Crystal; System; Theory; Total spin-up minus spin-down population of the Ag atoms [electrons]; Total spin-up minus spin-down population of the N atoms [electrons]; Total spin-up minus spin-down population of the O atoms [electrons]; Total spin-up minus spin-down population of the Zn atoms [electrons]
ZnO; complex formed by N replacing O and Ag replacing Zn (N_O–Ag_Zn), Q = +3, S = 1/2, point group ~Cs; HSE06; -0.11; 0.81; 0.27; 0.02